ZnSc3InGa4TiO15 (C2) by DFT (r2SCAN) → net moment 0.0 μB per atom
RbMgAlP2 (rubidium magnesium aluminum phosphide) (P2/c) by DFT (r2SCAN) → net moment 0.0 μB per atom
Hg6SiAs2Te2F6 (P3m1) by r2SCAN+rVV10 → net moment 0.0 μB per atom
Ba2CaThH2O4 (P21/c) by DFT (r2SCAN) → net moment 0.0 μB per atom
Ag3Mo2O8 (R-3m) by DFT (r2SCAN) (remark: the magnetic order is undecided) → net moment 0.1 μB per atom
Ti2VB8 (titanium vanadium boride) (C2/m) by DFT (r2SCAN) → net moment 0.0 μB per atom
KBaNb4WO9 (P4mm) by DFT (r2SCAN) → net moment 0.0 μB per atom
Na8Ag3Cd (P422) by DFT-PBEsol → net moment 0.0 μB per atom
intermetallic La2Hf (I4/mmm) by r2SCAN+rVV10 → net moment 0.0 μB per atom
intermetallic NbCu2Hg2 (I4/mmm) by DFT (r2SCAN) → net moment 0.0 μB per atom
Li6Cd2ZnSi3Se12 (I-4) by r2SCAN+rVV10 → net moment 0.0 μB per atom
Sc4Si3 (scandium silicide) (I-43d) by r2SCAN+rVV10 → net moment 0.0 μB per atom
Zn2MnTe3 (zinc manganese telluride) (Cmc21) by DFT (r2SCAN) → net moment 0.0 μB per atom
ThGeTe (Imm2) by DFT (r2SCAN) → net moment 0.0 μB per atom
K2Au3Te3 (Fdd2) by DFT (r2SCAN) → net moment 0.0 μB per atom
CsZr4Te2 (Cmcm) by rev-vdW-DF2 → net moment 0.0 μB per atom